Computed values

A Ga atom (bonded to 4 O; 2.84 Å from the defect) at an O vacancy holding two H (charge +2; as one H on metal and a hydroxyl; the missing O was bonded to 4 Ga; nearest metals Ga at 1.8 Å, Ga at 2.1 Å, Ga at 2.2 Å, Ga at 2.4 Å and Ga at 3.3 Å) in amorphous Ga2O3 (a-Ga2O3) was studied in r²SCAN (remark: not checked against measurements; a learned potential made the glass; without the cell's charged background, about 0.2 eV higher per unit of positive charge; with the core hole its sign may differ), where its initial-state Ga 1s binding energy relative to the average for gallium in the defect-free film equals 0.27 eV and its ΔE_B(Ga 1s, initial state) with respect to the same site in the defect-free cell equals 0.32 eV. A Ga atom (bonded to 4 O; 3.58 Å from the defect) at an O vacancy holding one H (charge +1; as H on metal; the missing O was bonded to 1 In, 1 Ga and 2 Zn; nearest metals Ga at 1.7 Å, Zn at 2.1 Å, Zn at 2.3 Å, In at 2.8 Å and Ga at 3.5 Å) in amorphous multicomponent oxide with In, Ga and Zn cations in a mole ratio of 1:3:2 was studied in r²SCAN (remark: not checked against measurements; a learned potential made the glass; without the cell's charged background, about 0.2 eV higher per unit of positive charge; with the core hole its sign may differ), where its initial-state Ga 1s binding energy relative to the average for gallium in the defect-free film equals 0.36 eV and its ΔE_B(Ga 1s, initial state) with respect to the same site in the defect-free cell equals 0.01 eV. A Ga atom (bonded to 4 O; 3.19 Å from the defect) at an O vacancy holding one H (charge +1; as H on metal; the missing O was bonded to 1 In, 1 Ga and 1 Zn; nearest metals Ga at 2.0 Å, In at 2.3 Å, Zn at 2.5 Å, Ga at 2.8 Å and Ga at 3.2 Å) in amorphous InGaZnO4 (a-InGaZnO4) was studied in r²SCAN (remark: not checked against measurements; a learned potential made the glass; without the cell's charged background, about 0.2 eV higher per unit of positive charge; with the core hole its sign may differ), where its initial-state Ga 1s binding energy relative to the average for gallium in the defect-free film equals 0.08 eV and its ΔE_B(Ga 1s, initial state) with respect to the same site in the defect-free cell equals 0.14 eV. A Ga atom (with a share of the trapped electrons; neighbours O at 1.86, 1.86 and 1.92 Å; nearest metal In at 2.61 Å; 2.62 Å from the defect) at an O vacancy holding one H (charge -1; as H on metal; the missing O was bonded to 3 In and 1 Ga; nearest metals In at 2.2 Å, In at 2.2 Å, Ga at 2.6 Å, In at 2.9 Å and In at 3.0 Å) in amorphous multicomponent oxide with In, Ga and Zn cations in a mole ratio of 4:1:1 was studied in r²SCAN (remark: not checked against measurements; a learned potential made the glass; metals trap two of the electrons, and in HSE06 such forms are almost never as stable as charge +1; includes a lasting rearrangement of the glass; without the cell's charged background, about 0.2 eV higher per unit of positive charge; with the core hole its sign may differ), where its initial-state Ga 1s binding energy relative to the average for gallium in the defect-free film equals 0.15 eV and its ΔE_B(Ga 1s, initial state) with respect to the same site in the defect-free cell equals 0.17 eV. A Ga atom (with a share of the trapped electrons; neighbours O at 1.84, 1.98 and 2.01 Å; nearest metal Zn at 2.45 Å; 1.68 Å from the defect) at an O vacancy (charge 0; the missing O was bonded to 1 In, 1 Ga and 1 Zn; nearest metals Zn at 1.5 Å, Ga at 1.7 Å, In at 2.1 Å, Ga at 2.9 Å and Zn at 3.5 Å) in amorphous multicomponent oxide with In, Ga and Zn cations in a mole ratio of 2:1:1 was studied in r²SCAN (remark: not checked against measurements; a learned potential made the glass; with the core hole its sign may differ), where its initial-state Ga 1s binding energy relative to the average for gallium in the defect-free film equals 0.38 eV and its ΔE_B(Ga 1s, initial state) with respect to the same site in the defect-free cell equals 0.22 eV. Within r²SCAN, a Ga atom (bonded to 4 O; 3.81 Å from the defect) at interstitial H (charge -1; as a hydroxyl; nearest metals Ga at 2.3 Å, Zn at 2.8 Å, Ga at 3.0 Å, Ga at 3.1 Å and Ga at 3.1 Å) in amorphous gallium zinc oxide with an atomic Ga:Zn ratio of 5:1 (remark: not checked against measurements; a learned potential made the glass; metals trap two of the electrons, and in HSE06 such forms are almost never as stable as charge +1; without the cell's charged background, about 0.2 eV higher per unit of positive charge; with the core hole its sign may differ) is found to have an initial-state Ga 1s binding energy relative to the average for gallium in the defect-free film of 0.01 eV and a ΔE_B(Ga 1s, initial state) with respect to the same site in the defect-free cell of -0.14 eV. Within r²SCAN, a Ga atom (bonded to 4 O; 2.34 Å from the defect) at interstitial H (charge -1; as H on metal; nearest metals Zn at 1.6 Å, Zn at 1.7 Å, Ga at 2.3 Å, Zn at 2.9 Å and Zn at 3.0 Å) in amorphous multicomponent oxide with In, Ga and Zn cations in a mole ratio of 1:3:6 (remark: not checked against measurements; a learned potential made the glass; usually not the lowest form at this charge; without the cell's charged background, about 0.2 eV higher per unit of positive charge; with the core hole its sign may differ) is found to have an initial-state Ga 1s binding energy relative to the average for gallium in the defect-free film of -0.10 eV and a ΔE_B(Ga 1s, initial state) with respect to the same site in the defect-free cell of 0.27 eV. Within r²SCAN, a Ga atom (bonded to 5 O; 3.23 Å from the defect) at an O vacancy holding one H (charge -1; as H on metal; the missing O was bonded to 2 In and 2 Zn; nearest metals Ga at 1.6 Å, In at 1.6 Å, Zn at 2.1 Å, Ga at 3.2 Å and Zn at 3.4 Å) in amorphous multicomponent oxide with In, Ga and Zn cations in a mole ratio of 3:1:1 (remark: not checked against measurements; a learned potential made the glass; it may ionize in a larger cell; metals trap two of the electrons, and in HSE06 such forms are almost never as stable as charge +1; without the cell's charged background, about 0.2 eV higher per unit of positive charge; with the core hole its sign may differ) is found to have an initial-state Ga 1s binding energy relative to the average for gallium in the defect-free film of 0.26 eV and a ΔE_B(Ga 1s, initial state) with respect to the same site in the defect-free cell of 0.02 eV.